DFT results

compound; symmetry; system; theory; result
LaCu2; P6/mmm, hexagonal; -; DFT (PBEsol); "ρ0λ within the basal plane 9.554 10⁻¹⁶ Ω m²; ρλ product along [001] 15.82 10⁻¹⁶ Ω m²"
CuAu-ordered GaAlAs2; P-4m2, tetragonal; -; GFN1-xTB (tight binding); cell volume per atom 22.8 Å^3/atom
W4S5Te3; Pm; -; r2SCAN+rVV10; hole eff. mass (directional harmonic avg.) 0.743 m₀
MoFeAl6; C2/m; -2.4% biaxial strain in the (100) plane; DFT-LDA; cell volume per atom 13.2 Å^3/atom